C12H24N2Te2 in P-1 by PBEsol+D3(BJ) => electron effective mass 2.81 m₀